orthorhombic SrCdGa4O8 [Imm2] by r2SCAN => formation energy -2.12 eV per atom
orthorhombic LaInGa [Imma] by r2SCAN => formation energy -0.69 eV per atom
monoclinic AgCu4(PO4)3 [C2/c] by r2SCAN => formation energy -1.60 eV per atom
trigonal V4CP2N [P-3m1] by r2SCAN => formation energy -0.88 eV per atom
monoclinic Mn5Co [C2/m] by r2SCAN => formation energy -0.09 eV per atom
orthorhombic Ba2In3Bi4 [Cmce] by r2SCAN+rVV10 => formation energy -0.56 eV per atom
monoclinic Y4Fe2In5 [P2/m] by r2SCAN => formation energy -0.35 eV per atom
tetragonal Rb3Ge2Cl7 [I4/mmm] by r2SCAN+rVV10 => formation energy -1.65 eV per atom
orthorhombic AgCu2F5 [Cmcm] by r2SCAN => formation energy -1.64 eV per atom
tetragonal Ca5Zn4Ge [P4/mmm] by r2SCAN => formation energy -0.30 eV per atom
C12H24S4 [P21] by r2SCAN+rVV10 => formation energy -0.13 eV per atom
RbLiCuF6 [Imma] by r2SCAN => formation energy -2.14 eV per atom
Ni5GaAs2 [Immm] by r2SCAN => formation energy -0.27 eV per atom
orthorhombic Sr3Ag4Sb4 [Immm] by r2SCAN+rVV10 => formation energy -0.71 eV per atom
rhombohedral CsTl2YF6 [R-3] by r2SCAN => formation energy -3.10 eV per atom
Cs2NaTlBr6 [Fm-3m] by r2SCAN+rVV10 => formation energy -1.46 eV per atom
Ba2TeSe4 [P21/m] by r2SCAN+rVV10 => formation energy -1.36 eV per atom
ScPdCuAu [F-43m] by r2SCAN => formation energy -0.57 eV per atom
rhombohedral Ce5Fe2B6 [R-3m] by r2SCAN => formation energy -0.39 eV per atom
trigonal LaScNpO6 [P-31c] by r2SCAN => formation energy -3.50 eV per atom
tetragonal ordered LiHf0.5Zr0.5IrGe [P-4m2] by r2SCAN => formation energy -0.82 eV per atom
monoclinic Sc2Nb4Al3C3 [C2/c] by r2SCAN => formation energy -0.66 eV per atom
tetragonal Pt9Cu2In [P4/mmm] by r2SCAN => formation energy -0.22 eV per atom
rhombohedral Sr3YPd8 [R3m] by r2SCAN => formation energy -0.68 eV per atom
tetragonal BaCoZnP [P4/nmm] by r2SCAN+rVV10 => formation energy -0.57 eV per atom
orthorhombic Cs2AuCl [Cmcm] by r2SCAN+rVV10 => formation energy -1.30 eV per atom
monoclinic NiTi4Te8 [C2/m] by r2SCAN+rVV10 => formation energy -0.74 eV per atom
triclinic C18H22N4O4 [P-1] by r2SCAN+rVV10 => formation energy -0.21 eV per atom
tetragonal Ru2PdGa3 [P4/mmm] by r2SCAN => formation energy -0.46 eV per atom
AgBr2Cl [Cm] by r2SCAN+rVV10 => formation energy -0.31 eV per atom
orthorhombic ordered Rb0.25K0.5Na0.25H [Cmcm] by r2SCAN => formation energy -0.25 eV per atom
rhombohedral LaScAu4Al2 [R-3m] by r2SCAN => formation energy -0.75 eV per atom